First-principles data

- trigonal HfTe2 (0001) on rhombohedral Ga2O3 (0001): r2SCAN+rVV10 closest atomic contact across the interface 2.93 Å, interface dipole potential -0.823 eV
- Im-3m W(110) on P3221 SiO2(10-10): r2SCAN+rVV10 closest atomic contact across the interface 2.08 Å
- cubic ZrRh3 (110) on orthorhombic AlGaN2 (100) [wurtzite (11-20)]: r2SCAN+rVV10 closest atomic contact across the interface 2.01 Å, interface dipole potential -0.240 eV
- hexagonal Nd (0001) on cubic RuSi (110): r2SCAN+rVV10 closest atomic contact across the interface 2.74 Å, interface dipole potential -1.87 eV
- α-V2C (010) on trigonal CaCd2As2 (0001): r2SCAN+rVV10 closest atomic contact across the interface 2.28 Å, interface dipole potential 0.138 eV
- tetragonal Ti5Se4 (110) on tetragonal CaO2 (001): r2SCAN+rVV10 closest atomic contact across the interface 1.67 Å, interface dipole potential -0.524 eV
- tetragonal FePt (001) on cubic ZnS (100), fit 2: r2SCAN+rVV10 closest atomic contact across the interface 2.34 Å, interface dipole potential -1.90 eV
- orthorhombic BaAg2 (011) on hexagonal AuSn (10-11): r2SCAN+rVV10 closest atomic contact across the interface 2.67 Å
- orthorhombic Cu3Sn (100) on cubic ZnS (110): r2SCAN+rVV10 closest atomic contact across the interface 2.34 Å, interface dipole potential -0.0530 eV
- rutile RuO2 (100) on orthorhombic AlGaN2 (100) [wurtzite (11-20)]: r2SCAN+rVV10 closest atomic contact across the interface 1.48 Å, interface dipole potential 0.758 eV
- B2 TiRe (110) on hexagonal AlN (11-20): r2SCAN+rVV10 closest atomic contact across the interface 1.98 Å, interface dipole potential 0.933 eV
- rhombohedral Sb (0001) on hexagonal GaN (11-20): r2SCAN+rVV10 closest atomic contact across the interface 2.16 Å, interface dipole potential -0.561 eV
- cubic TaC (100) on cubic BaSnO3 (100): r2SCAN+rVV10 closest atomic contact across the interface 1.98 Å, interface dipole potential 0.0808 eV
- cubic ScPd3 (110) on orthorhombic AlGaN2 (100) [wurtzite (11-20)], fit 2: r2SCAN+rVV10 closest atomic contact across the interface 2.12 Å, interface dipole potential -0.751 eV
- hexagonal Mn5Ge3 (10-10) on cubic C (110): r2SCAN+rVV10 closest atomic contact across the interface 1.96 Å
- cubic KZnF3 (100) on orthorhombic PdP2O6 (010), fit 2: r2SCAN+rVV10 closest atomic contact across the interface 2.03 Å